DFT results

We ran PBE on gadolinium vanadate (GdVO₄) (I4₁/amd) (-2% biaxial strain in the (001) plane) and found that its ε_⊥ (normal to the (001) plane) is 1.240 %. When Zr2Ni (I4/mcm) (+2.4% biaxial strain in the (001) plane) is calculated with LDA, the ε_⊥ (normal to the (001) plane) is -2.576 %. When Cu2ZnSnS4 (I-4) (+1% biaxial strain in the (001) plane) is calculated with r²SCAN, the ε_⊥ (normal to the (001) plane) is -1.234 %. We ran PBE+D3(BJ) on intermetallic Bi₂Pd (I4/mmm) (+1.2% biaxial strain in the (001) plane) and found that its ε_⊥ (normal to the (001) plane) is -1.373 %. When tetragonal zinc phosphide (+0.8% biaxial strain in the (001) plane) is calculated with PBE, the ε_⊥ (normal to the (001) plane) is -0.856 %. We ran r²SCAN on intermetallic HfAgGa₂ (P4/mmm) (+1.5% biaxial strain in the (001) plane) and found that its ε_⊥ (normal to the (001) plane) is -1.315 %. We ran PBE on zirconium tantalum cobalt silicide (ZrTaCoSi₂) (I-4m2) (-1% biaxial strain in the (001) plane) and found that its ε_⊥ (normal to the (001) plane) is 0.869 %. When Mn3AgN (P-4m2) (+2% biaxial strain in the (001) plane) is calculated with PBEsol, the ε_⊥ (normal to the (001) plane) is -1.088 %.